First-principles data

## AgCuGa2O4 [P-6m2], -3.6% biaxial strain in the (0001) plane
r²SCAN results
energy difference ΔE with respect to the unstrained lattice: 32.33 meV per atom
mean in-plane stress σ∥ (positive = tensile): -13.50 GPa

## CdAg₂SiSeTe₃ [Cm], -3.6% biaxial strain parallel to (100), zero out-of-plane strain
PET-OMat-S (machine-learned potential) results
energy difference ΔE with respect to the unstrained lattice: 23.03 meV per atom
mean in-plane stress σ∥ (positive = tensile): -3.349 GPa

## AlGa₂InP₄ [P-4m2], +1% biaxial strain parallel to (001), zero out-of-plane strain
optB86b-vdW results
energy difference ΔE with respect to the unstrained lattice: 2.226 meV per atom
mean in-plane stress σ∥ (positive = tensile): 1.647 GPa

## Al₂GaP₂As [P3m1], +1% strain applied along the [11-20] axis
rSCAN results
energy difference ΔE with respect to the unstrained lattice: 0.854 meV per atom
uniaxial normal stress (compression negative): 1.302 GPa

## Pb₅Sn₃Rh₄ [P-43m], +1.2% strain applied along the [110] axis
GGA-PBEsol results
energy difference ΔE with respect to the unstrained lattice: 0.282 meV per atom
uniaxial normal stress (compression negative): 0.472 GPa

## SiGe [P-6m2], +2.4% shear strain between [0001] and [11-20]
PET-OMat-S (machine-learned potential) results
energy difference ΔE with respect to the unstrained lattice: 1.842 meV per atom
τ: 1.114 GPa

## PtPd₂Cs₂Se₄ [Fmmm], +1.5% biaxial strain parallel to (010), zero out-of-plane strain
r2SCAN+D3(BJ) results
energy difference ΔE with respect to the unstrained lattice: 2.053 meV per atom
mean in-plane stress σ∥ (positive = tensile): 0.735 GPa

## GaBAs₂ [P3m1], ε_biax = -1.2% in the (0001) plane
GGA-PBEsol results
energy difference ΔE with respect to the unstrained lattice: 3.593 meV per atom
mean in-plane stress σ∥ (positive = tensile): -2.697 GPa

## rutile tin dioxide [P4₂/mnm], +1.6% strain applied along the [110] axis
BEEF-vdW results
energy difference ΔE with respect to the unstrained lattice: 2.707 meV per atom
uniaxial normal stress (compression negative): 4.544 GPa

## CuGdO₂ [P6₃/mmc], ε_biax = -1% in the (0001) plane
rigid-ion Morse (force field) results
remark: doubtful: it relaxed to a cell whose proportions differ from the given one's by over 8%
energy difference ΔE with respect to the unstrained lattice: 1.520 meV per atom
mean in-plane stress σ∥ (positive = tensile): -1.562 GPa

## MgPb₂SSe₂ [Imm2], +1.5% strain applied along the [100] axis
optB88-vdW results
energy difference ΔE with respect to the unstrained lattice: 1.290 meV per atom
uniaxial normal stress (compression negative): 1.040 GPa

## zinc oxide [I4cm], ε_biax = -1.5% in the (110) plane
CHGNet 0.3.0 (machine-learned potential) results
energy difference ΔE with respect to the unstrained lattice: 3.454 meV per atom
mean in-plane stress σ∥ (positive = tensile): -2.698 GPa

## InAlP2 [P-4m2], +2% biaxial strain in the (001) plane
WC results
energy difference ΔE with respect to the unstrained lattice: 5.793 meV per atom
mean in-plane stress σ∥ (positive = tensile): 1.964 GPa

## GaIn₃PSb₃ [Pm], +4.5% [001]/[010] shear strain
CAM-B3LYP results
energy difference ΔE with respect to the unstrained lattice: 7.997 meV per atom
τ: 1.818 GPa

## ordered In₂Se₂.₅S₀.₅ [Cm], +2.4% strain applied along the [010] axis
r2SCAN+D3(BJ) results
energy difference ΔE with respect to the unstrained lattice: 3.800 meV per atom
uniaxial normal stress (compression negative): 1.949 GPa

## CuNiSb₂ [P-3m1], ε_biax = -2% in the (11-20) plane
CHGNet 0.3.0 (machine-learned potential) results
energy difference ΔE with respect to the unstrained lattice: 2.713 meV per atom
mean in-plane stress σ∥ (positive = tensile): -1.175 GPa